Calculated properties

rev-vdW-DF2 run on step in which adsorbed Ru(CH3)Cl(CO)3 and adsorbed H react to give adsorbed RuCl(CO)3 and adsorbed CH4 on Ru(0001) (remark: this method missed its lab check; a much lower path may exist) finished: activation barrier from the separately adsorbed reactants = 1.27 eV